Computed values

tetragonal Hf2InRu3 [P4/mmm] by r²SCAN -> nearest neighbours (Hf–Ru) 2.75 Å, nearest neighbours (Ru–In) 2.81 Å
orthorhombic AgCa6Rh2 [Immm] by r²SCAN -> nearest neighbours (Rh–Rh) 2.68 Å, nearest neighbours (Ca–Rh) 2.82 Å, nearest neighbours (Rh–Ag) 2.98 Å, nearest neighbours (Ca–Ag) 3.25 Å
rhombohedral Ir4MgTi3 [R-3m] by r²SCAN -> nearest neighbours (Ti–Ir) 2.61 Å, nearest neighbours (Mg–Ir) 2.71 Å
trigonal BaO6RuTi [P312] by r²SCAN -> nearest neighbours (Ru–O) 1.91 Å, nearest neighbours (Ti–O) 1.95 Å, nearest neighbours (Ba–O) 2.71 Å
orthorhombic Ge3Li2Sr2 [Cmcm] by r²SCAN -> nearest neighbours (Ge–Ge) 2.47 Å, nearest neighbours (Li–Li) 2.75 Å, nearest neighbours (Li–Ge) 2.77 Å, nearest neighbours (Li–Sr) 3.24 Å, nearest neighbours (Sr–Ge) 3.25 Å
Hf6RhZn5 [Immm] by r²SCAN -> nearest neighbours (Hf–Zn) 2.82 Å, nearest neighbours (Hf–Rh) 2.83 Å
Ca3Ag2Ge3 [Cmcm] by r²SCAN -> nearest neighbours (Ge–Ge) 2.48 Å, nearest neighbours (Ag–Ge) 2.63 Å, nearest neighbours (Ca–Ge) 3.13 Å
Sc3Ni2Si3 [Cmcm] by r²SCAN -> nearest neighbours (Ni–Si) 2.29 Å, nearest neighbours (Sc–Si) 2.77 Å
Ca4SiAs [P4/mmm] by r²SCAN -> nearest neighbours (Ca–Si) 3.04 Å, nearest neighbours (Ca–As) 3.07 Å
cubic CoPtSc2 [Fm-3m] by r²SCAN -> nearest neighbours (Sc–Co) 2.80 Å, nearest neighbours (Sc–Pt) 2.80 Å
C10H6N2O4 [P-1] by r²SCAN+rVV10 -> nearest neighbours (C–H) 1.08 Å, nearest neighbours (O–N) 1.22 Å, nearest neighbours (C–C) 1.37 Å
orthorhombic LaS3Tm [Pnma] by r²SCAN -> nearest neighbours (Tm–S) 2.60 Å, nearest neighbours (La–S) 2.86 Å